Computed values

Task: estimate the r²SCAN ΔSCF result for an In atom (neighbours O at 2.08, 2.09, 2.14 and 2.19 Å; H at 1.83 Å; nearest metal In at 3.29 Å; 1.83 Å from the defect) at two interstitial H from a split H2 (charge 0; as one H on metal and a hydroxyl; the metals nearest to either H are In at 1.8 Å, Ga at 2.6 Å, In at 2.7 Å, In at 2.7 Å and In at 2.8 Å) in amorphous oxide of In and Ga in the atomic ratio 2:1 (remark: not checked against measurements; a learned potential made the glass).
Answer: In 3d core-level binding energy shift relative to the In average in the defect-free film -0.10 eV

Q: What does LAK ΔSCF on r²SCAN geometries give for an In atom (neighbours O at 2.06, 2.11, 2.12, 2.15 and 2.29 Å; nearest metal Ga at 3.03 Å) in amorphous In-Ga-Zn-O (In:Ga:Zn = 1:3:2) (pristine, quenched model 6) (remark: not checked against measurements; a learned potential made the glass)?
A: The In 3d core-level binding energy shift relative to the In average in the defect-free film is 0.51 eV.

Q: What does HSE06 ΔSCF on r²SCAN geometries give for an In atom (with a share of the trapped electrons; neighbours O at 2.19, 2.21, 2.26, 2.29 and 2.44 Å; nearest metal Ga at 2.58 Å; 2.74 Å from the defect) at interstitial H (charge -1; as a hydroxyl; nearest metals Ga at 2.4 Å, In at 2.7 Å, Ga at 2.8 Å, Ga at 3.1 Å and Ga at 3.2 Å) in amorphous oxide of In and Ga in the atomic ratio 1:2 (remark: not checked against measurements; a learned potential made the glass; metals trap two of the electrons, and in HSE06 such forms are almost never as stable as charge +1; includes a lasting rearrangement of the glass; without the cell's charged background, about 0.2 eV higher per unit of positive charge)?
A: The In 3d core-level binding energy shift relative to the In average in the defect-free film is -0.49 eV.

Q: What does r²SCAN ΔSCF give for an In atom (neighbours O at 2.01, 2.12, 2.34, 2.46 and 2.57 Å; H at 1.73 Å; nearest metal Zn at 3.09 Å; 1.73 Å from the defect) at interstitial H (charge -1; as H on metal; nearest metals In at 1.7 Å, Zn at 1.8 Å, In at 2.1 Å, In at 3.3 Å and In at 3.4 Å) in amorphous oxide of In and Zn in the atomic ratio 2:1 (remark: not checked against measurements; a learned potential made the glass; usually not the lowest form at this charge; without the cell's charged background, about 0.2 eV higher per unit of positive charge)?
A: The In 3d core-level binding energy shift relative to the In average in the defect-free film is -0.11 eV.

Q: What does LAK ΔSCF on r²SCAN geometries give for an In atom (neighbours O at 2.05, 2.06, 2.19 and 2.45 Å; H at 1.83 Å; nearest metal In at 3.12 Å; 1.83 Å from the defect) at an O vacancy holding one H (charge +1; as H on metal; the missing O was bonded to 4 In; nearest metals In at 2.0 Å, In at 2.3 Å, In at 2.4 Å, In at 2.8 Å and In at 4.0 Å) in In2O3 with an amorphous structure (remark: not checked against measurements; a learned potential made the glass; without the cell's charged background, about 0.2 eV higher per unit of positive charge)?
A: The In 3d core-level binding energy shift relative to the In average in the defect-free film is 0.64 eV.

Q: What does r²SCAN ΔSCF give for an In atom (with a share of the trapped electrons; neighbours O at 2.11, 2.21 and 2.22 Å; nearest metal Zn at 2.61 Å; 2.76 Å from the defect) at interstitial H (charge -1; as a hydroxyl; nearest metals In at 2.5 Å, In at 2.6 Å, In at 2.8 Å, In at 2.9 Å and In at 3.3 Å) in amorphous oxide of In and Zn in the atomic ratio 1:2 (remark: not checked against measurements; a learned potential made the glass; metals trap two of the electrons, and in HSE06 such forms are almost never as stable as charge +1; includes a lasting rearrangement of the glass; without the cell's charged background, about 0.2 eV higher per unit of positive charge)?
A: The In 3d core-level binding energy shift relative to the In average in the defect-free film is -0.04 eV.

Q: What does LAK ΔSCF on r²SCAN geometries give for an In atom (with a share of the trapped electrons; neighbours O at 2.12, 2.16, 2.18 and 2.44 Å; nearest metal Ga at 2.70 Å; 1.44 Å from the defect) at an O vacancy with one H 2.9 Å away (charge -1; as H on metal; the missing O was bonded to 2 In, 1 Ga and 1 Zn; the metals nearest to the vacant site are In at 1.4 Å, Ga at 1.7 Å, In at 2.5 Å, Zn at 2.5 Å and In at 3.6 Å) in amorphous In-Ga-Zn oxide (In:Ga:Zn = 3:1:1) (remark: not checked against measurements; a learned potential made the glass; metals trap two of the electrons, and in HSE06 such forms are almost never as stable as charge +1; without the cell's charged background, about 0.2 eV higher per unit of positive charge)?
A: The In 3d core-level binding energy shift relative to the In average in the defect-free film is -0.23 eV.

Task: estimate the r²SCAN ΔSCF result for an In atom (with a share of the trapped electrons; neighbours O at 2.11, 2.18 and 2.20 Å; nearest metal Zn at 2.90 Å; 1.57 Å from the defect) at an O vacancy (charge 0; the missing O was bonded to 2 In and 2 Zn; nearest metals In at 1.6 Å, Zn at 1.9 Å, In at 2.2 Å, Zn at 2.7 Å and In at 3.8 Å) in amorphous oxide of In and Zn in the atomic ratio 5:1 (remark: not checked against measurements; a learned potential made the glass; it may ionize in a larger cell).
Answer: In 3d core-level binding energy shift relative to the In average in the defect-free film -0.17 eV

Q: What does LAK ΔSCF on r²SCAN geometries give for an In atom (with a share of the trapped electrons; neighbours O at 2.15, 2.15, 2.16 and 2.32 Å; nearest metal Ga at 2.96 Å; 1.74 Å from the defect) at an O vacancy (charge 0; the missing O was bonded to 3 In and 1 Ga; nearest metals In at 1.7 Å, Ga at 1.8 Å, In at 2.2 Å, In at 2.6 Å and Ga at 3.0 Å) in amorphous oxide of In and Ga in the atomic ratio 1:1 (remark: not checked against measurements; a learned potential made the glass)?
A: The In 3d core-level binding energy shift relative to the In average in the defect-free film is -0.82 eV.

Task: estimate the HSE06 ΔSCF on r²SCAN geometries result for an In atom (with a share of the trapped electrons; neighbours O at 2.07, 2.14 and 2.18 Å; nearest metal In at 2.84 Å; 3.03 Å from the defect) at interstitial H (charge -1; as a hydroxyl; nearest metals Ga at 2.3 Å, Ga at 2.3 Å, Zn at 2.8 Å, Zn at 3.0 Å and In at 3.0 Å) in amorphous In-Ga-Zn oxide (In:Ga:Zn = 1:2:1) (remark: not checked against measurements; a learned potential made the glass; metals trap two of the electrons, and in HSE06 such forms are almost never as stable as charge +1; includes a lasting rearrangement of the glass; without the cell's charged background, about 0.2 eV higher per unit of positive charge).
Answer: In 3d core-level binding energy shift relative to the In average in the defect-free film -0.59 eV

Q: What does HSE06 ΔSCF on r²SCAN geometries give for the metal atom (of those within 4 Å) whose 1s level changes most at an O vacancy (charge +2) in a-InGaZnO4 at a low density of 4.75 g/cm³ (remark: not checked against measurements; a learned potential made the glass; without the cell's charged background, about 0.2 eV higher per unit of positive charge; some sites aren't minima in HSE06; some sites include a lasting rearrangement of the glass)?
A: The site-averaged In 3d CLS (13 In sites, site BE minus mean In BE in the defect-free film) is 0.72 eV, the In 3d CLS (min. of 13 In sites, site BE minus average In BE in the defect-free film) is 0.09 eV, the highest In 3d core-level shift among 13 In sites, relative to the mean In 3d binding energy of the defect-free film is 1.17 eV and the average In 3d binding energy shift of the 4 In atoms coordinated by 5 O, with respect to the In average in the defect-free film is 0.69 eV.

Task: estimate the HSE06 ΔSCF result for an In atom (bonded to 6 O at 2.13 to 2.31 Å; bonded to the added O; 0.7 Å into the amorphous InGaZn4O7 from the interface) at interstitial O (charge 0; 1.4 Å into the amorphous Al2O3 from the interface) in a stack of amorphous InGaZn4O7 with an amorphous Al2O3 overlayer (remark: atoms' shifts narrowly missed their lab check; one small model of the interface; includes a wider rearrangement of the stack; atoms move off their sites).
Answer: In 3d XPS peak shift toward higher binding energy from the average position inside the amorphous InGaZn4O7 before the defect is introduced 0.38 eV

Task: estimate the LAK ΔSCF on r²SCAN geometries result for an In atom (with a share of the trapped electrons; neighbours O at 2.14, 2.24, 2.24, 2.32 and 2.35 Å; nearest metal In at 2.93 Å; 2.67 Å from the defect) at interstitial H (charge -1; as a hydroxyl; nearest metals In at 2.5 Å, In at 2.7 Å, In at 2.8 Å, Ga at 2.8 Å and Ga at 2.9 Å) in amorphous In-Ga-Zn oxide (In:Ga:Zn = 10:1:1) (remark: not checked against measurements; a learned potential made the glass; it may ionize in a larger cell; metals trap two of the electrons, and in HSE06 such forms are almost never as stable as charge +1; without the cell's charged background, about 0.2 eV higher per unit of positive charge).
Answer: In 3d core-level binding energy shift relative to the In average in the defect-free film -0.53 eV

Q: What does r²SCAN ΔSCF give for an In atom (with a share of the trapped electrons; neighbours O at 2.14, 2.21 and 2.25 Å; nearest metal Zn at 2.72 Å; 1.44 Å from the defect) at an O vacancy with one H 2.1 Å away (charge -1; as H on metal; the missing O was bonded to 2 In and 2 Zn; the metals nearest to the vacant site are In at 1.4 Å, Zn at 2.2 Å, Zn at 2.6 Å, Zn at 2.7 Å and In at 2.7 Å) in amorphous In-Ga-Zn-O (In:Ga:Zn = 5:1:6) (remark: not checked against measurements; a learned potential made the glass; the structure isn't a minimum in HSE06; it may ionize in a larger cell; metals trap two of the electrons, and in HSE06 such forms are almost never as stable as charge +1; without the cell's charged background, about 0.2 eV higher per unit of positive charge)?
A: The In 3d core-level binding energy shift relative to the In average in the defect-free film is -0.46 eV.

Q: What does LAK ΔSCF on r²SCAN geometries give for an In atom (neighbours O at 2.04, 2.09, 2.15 and 2.16 Å; H at 1.86 Å; nearest metal Ga at 3.15 Å; 1.86 Å from the defect) at interstitial H (charge -1; as H on metal; nearest metals In at 1.9 Å, In at 2.0 Å, In at 2.7 Å, In at 2.9 Å and In at 3.5 Å) in amorphous In-Ga-Zn-O (In:Ga:Zn = 4:1:1) (remark: not checked against measurements; a learned potential made the glass; usually not the lowest form at this charge; without the cell's charged background, about 0.2 eV higher per unit of positive charge)?
A: The In 3d core-level binding energy shift relative to the In average in the defect-free film is -0.12 eV.

Task: estimate the LAK ΔSCF on r²SCAN geometries result for an In atom (neighbours O at 2.08, 2.11, 2.17, 2.18, 2.26 and 2.28 Å; nearest metal In at 3.09 Å; 2.71 Å from the defect) at interstitial H (charge +1; as a hydroxyl; nearest metals In at 2.7 Å, In at 2.8 Å, Zn at 2.9 Å, Zn at 2.9 Å and Ga at 3.1 Å) in amorphous In-Ga-Zn-O (In:Ga:Zn = 1:1:2) (remark: not checked against measurements; a learned potential made the glass; without the cell's charged background, about 0.2 eV higher per unit of positive charge).
Answer: In 3d core-level binding energy shift relative to the In average in the defect-free film -0.29 eV

Task: estimate the PBEsol ΔSCF on r²SCAN geometries result for substitutional silver on the cadmium site next to substitutional indium on the cadmium site in cadmium telluride (charge 0, atom: In with 4 Te at 2.80 to 2.84 Å, part of the defect) (remark: such values missed their lab check, which had only other elements).
Answer: In 3d core-level shift with respect to In_Cd in the +1 charge state -0.29 eV

Q: What does HSE06 ΔSCF on r²SCAN geometries give for an In atom (neighbours O at 2.16, 2.20, 2.23, 2.27 and 2.29 Å; H at 1.84 Å; nearest metal Ga at 3.13 Å; 1.84 Å from the defect) at interstitial H (charge -1; as H on metal; nearest metals In at 1.8 Å, In at 1.9 Å, Ga at 2.9 Å, Ga at 3.0 Å and Ga at 3.1 Å) in amorphous In-Ga-Zn oxide (In:Ga:Zn = 3:2:1) (remark: not checked against measurements; a learned potential made the glass; usually not the lowest form at this charge; includes a lasting rearrangement of the glass; without the cell's charged background, about 0.2 eV higher per unit of positive charge)?
A: The In 3d core-level binding energy shift relative to the In average in the defect-free film is 0.25 eV.

Task: estimate the HSE06 ΔSCF on r²SCAN geometries result for an In atom (neighbours O at 2.09, 2.13, 2.15, 2.19 and 2.22 Å; H at 1.83 Å; nearest metal Zn at 2.85 Å; 1.83 Å from the defect) at interstitial H (charge -1; as H on metal; nearest metals In at 1.8 Å, In at 1.9 Å, Zn at 2.7 Å, Zn at 3.0 Å and In at 3.2 Å) in amorphous In-Ga-Zn-O (In:Ga:Zn = 2:1:1) (remark: not checked against measurements; a learned potential made the glass; usually not the lowest form at this charge; without the cell's charged background, about 0.2 eV higher per unit of positive charge).
Answer: In 3d core-level binding energy shift relative to the In average in the defect-free film -0.57 eV

Q: What does HSE06 ΔSCF on r²SCAN geometries give for substitutional indium next to a fluorine interstitial defect in germanium (at the measured lattice, charge 0, atom: In with 1 F at 2.14 Å and 3 Ge at 2.52 to 2.53 Å, part of the defect) (remark: such values missed their lab check, which had only other elements; one k-point can split like atoms by about 0.3 eV)?
A: The In 3d core-level shift with respect to In_Ge in the -1 charge state is 0.65 eV.

Task: estimate the HSE06 ΔSCF on r²SCAN geometries result for an In atom (neighbours O at 2.17, 2.18, 2.18, 2.20, 2.22 and 2.29 Å; nearest metal Zn at 3.15 Å) in amorphous In-Zn oxide (In:Zn = 1:5) (defect-free, quenched sample 4) (remark: not checked against measurements; a learned potential made the glass).
Answer: In 3d core-level binding energy shift relative to the In average in the defect-free film -0.27 eV

Q: What does r²SCAN ΔSCF give for an In atom (neighbours O at 2.09, 2.12, 2.22 and 2.31 Å; H at 1.75 Å; nearest metal In at 3.13 Å; 1.75 Å from the defect) at an O vacancy holding two H (charge +2; as one H on metal and a hydroxyl; the missing O was bonded to 3 In and 1 Zn; nearest metals Zn at 1.7 Å, In at 2.0 Å, In at 2.6 Å, In at 3.0 Å and In at 3.6 Å) in amorphous oxide of In and Zn in the atomic ratio 1:3 (remark: not checked against measurements; a learned potential made the glass; without the cell's charged background, about 0.2 eV higher per unit of positive charge)?
A: The In 3d core-level binding energy shift relative to the In average in the defect-free film is -0.01 eV.

Task: estimate the LAK ΔSCF on r²SCAN geometries result for an In atom (neighbours O at 2.11, 2.18, 2.18 and 2.20 Å; H at 1.79 Å; nearest metal Ga at 2.82 Å; 1.79 Å from the defect) at interstitial H (charge -1; as H on metal; nearest metals In at 1.8 Å, In at 2.1 Å, Ga at 2.7 Å, Ga at 2.8 Å and In at 3.2 Å) in amorphous In-Ga-Zn oxide (In:Ga:Zn = 2:3:1) (remark: not checked against measurements; a learned potential made the glass; the structure isn't a minimum in HSE06; usually not the lowest form at this charge; includes a lasting rearrangement of the glass; without the cell's charged background, about 0.2 eV higher per unit of positive charge).
Answer: In 3d core-level binding energy shift relative to the In average in the defect-free film 0.32 eV

Task: estimate the HSE06 ΔSCF on r²SCAN geometries result for substitutional indium on the hafnium site next to substitutional zirconium on the hafnium site in monoclinic hafnium oxide (space group P2_1/c, #14) (charge -1, atom: In with 7 O at 2.10 to 2.39 Å, part of the defect) (remark: such values missed their lab check, which had only other elements).
Answer: In 3d core-level shift with respect to In_Hf in the -1 charge state 0.02 eV